Calculated properties

Calculations on trigonal CdTb$_{2}$O$_{2}$Cl$_{4}$ (P$\bar{3}$m1) (temperature: 300) with Boltzmann equation in r2SCAN+rVV10 yield an orientation-averaged phonon thermal conductivity at 300 K from r²SCAN Boltzmann transport calculations of 7.28 W/m-K, a lattice thermal conductivity along the least conductive direction at 300 K (BTE, r2SCAN) of 0.66 W/m-K, a ratio of the largest to the smallest principal lattice thermal conductivity at 300 K in r2SCAN with van der Waals interactions of 16.1, a mean phonon Γ/ω (r2SCAN+vdW, 300 K) of 2.1 % and an off-diagonal fraction κ$_{OD}$/κ$_{L}$ at 300 K (BTE, r2SCAN) of 2 %.
Calculations on hexagonal AlCuSc (P$\bar{6}$2m) with r2SCAN yield a ρ of 4.54 g/cm³, a decomposition energy (negative if stable) of -32 meV/atom, a cohesion energy of 4.33 eV per atom and a N(E$_{F}$) of 0.49 per eV per atom.